Relaxed structures from a DFT study of the aqueous cleavage of the Si-O bond of SiF3-OSi(NH2)3 (a cluster model of silicon oxynitride) by water (helped by H3PO4); 3 further explicit waters

They can include metastable forms and fragments. Learned potentials proposed many of the starting structures.

An intermediate (3 F, 17 H, 3 N, 9 O, 1 P and 2 Si atoms, singlet), relaxed in B3LYP-D4 in a continuum of water:
35
pbc="F F F"
N -1.968 2.59 -2.061
Si -1.007 1.236 -1.804
N -1.983 -0.228 -1.257
N -0.326 0.706 -3.253
O -0.12 1.453 -0.479
Si 1.21 1.561 0.48
F 1.929 3.021 0.578
F 2.247 1.167 -0.85
F 0.217 1.954 1.825
O -2.167 0.467 1.568
O 0.199 -2.012 -0.612
P 1.696 -2.308 -0.969
O 2.536 -2.026 0.333
O 2.096 -1.209 -2.039
O 1.951 -3.656 -1.516
O -0.727 -1.879 1.718
O 0.977 -0.783 3.644
O 1.873 0.277 1.304
H -2.552 2.702 -2.886
H -2.226 3.225 -1.31
H -2.332 -0.076 -0.293
H -2.78 -0.451 -1.863
H 0.066 1.383 -3.905
H 0.175 -0.179 -3.3
H -2.82 0.643 2.262
H -1.441 1.108 1.71
H -0.111 -1.986 0.39
H -1.372 -1.062 -1.213
H 2.151 -0.286 -1.682
H -1.322 -1.09 1.678
H -0.073 -1.639 2.411
H 0.482 -0.302 4.326
H 1.669 -1.268 4.121
H 1.51 0.065 2.196
H 2.346 -1.117 0.747

An intermediate (3 F, 17 H, 3 N, 9 O, 1 P and 2 Si atoms, singlet), relaxed in B3LYP-D4 in a continuum of water:
35
pbc="F F F"
N -0.134 0.938 -2.23
Si -1.536 1.139 -1.015
N -2.797 2.008 -1.715
N -0.841 2.017 0.272
O -2.016 -0.361 -0.722
Si -1.282 -1.914 -0.63
F -0.518 -3.431 -0.368
F -2.736 -2.699 -0.906
F -0.853 -1.943 -2.264
O 2.189 2 0.597
O 2.468 -0.234 -1.006
P 1.774 -1.362 -0.317
O 2.012 -2.723 -1.094
O 0.267 -1.113 -0.197
O 2.343 -1.661 1.122
O -0.961 0.197 2.47
O 1.826 0.348 2.708
O -1.688 -1.923 1.217
H -0.33 0.164 -2.88
H 0.018 1.781 -2.795
H -2.755 3.011 -1.876
H -3.534 1.557 -2.252
H 0.177 2.102 0.354
H -1.291 2.89 0.543
H -1.007 0.885 1.756
H 2.405 1.288 -0.051
H 2.022 1.079 2.064
H 1.274 -3.354 -0.94
H -0.004 0.176 2.696
H 2.377 0.508 3.49
H 2.903 2.652 0.527
H -1.361 -2.708 1.687
H 2.187 -0.922 1.796
H 0.774 0.704 -1.788
H -1.374 -1.096 1.746
